Calculated properties

Formula & Symmetry & Case & Functional & Result \\
\hline
lead gold iodide Pb$_{2}$AuI$_{7}$ & P$\bar{1}$ & point defect I$_\text{i}^{0}$, 30-atom cell & DFT (r2SCAN) & maximum atomic displacement in the host lattice 0.255 Å \\
HgMgS$_{3}$SeZn$_{2}$ & Cm & - & SevenNet-l3i5 (machine-learned potential) & VRH shear modulus G 19.18 GPa; polycrystalline Young's modulus (Hill) 51.61 GPa; maximum zone-centre vibrational frequency of the computational cell 327.9 cm⁻¹; excess enthalpy over a mechanical mixture of Cm MgHgZn$_{2}$Se$_{4}$ and Cm MgHgZn$_{2}$S$_{4}$ -7.851 meV per atom; ν$_{VRH}$ 0.345; polycrystalline P-wave velocity 4.156 km s⁻¹ \\